DFT results

SiO2 on diamond(111), mean line of the regular Si atoms inside the amorphous SiO2 in a stack
functional: HSE06 ΔSCF
remark: one small model of the interface
core-level Si 2p binding energy (from the valence band maximum of diamond, calibrated to one measured line): 103.09 eV

TiN(001)/m-HfO₂(010)/TiN(001) stack, added Si atom (bonded to 4 O at 1.61 to 1.68 Å; 3.1 Å into the monoclinic HfO2(010) from the electrode's outer plane) at Si on Hf's site (3.1 Å into the monoclinic HfO2(010) from the electrode's outer plane) in a stack
functional: LAK ΔSCF on r²SCAN geometries
remark: atoms' shifts narrowly missed their lab check; one small model of the interface; the stack has a lower, rebuilt form; includes a wider rearrangement of the stack; the oxide's binding energies are probably too high
core-level Si 2p binding energy (from the Fermi level, calibrated to one measured line): 103.92 eV